formula & symmetry & theory & formation energy [eV/atom] & experiment \\
\hline
strontium molybdate & I4₁/amd, no. 141 & MS0 & -2.7 & SrMoO4 (I41/a): formation enthalpy -1561.1 kJ/mol (298 K) \\
BeSeO & P213 & r2SCAN & -0.7 & - \\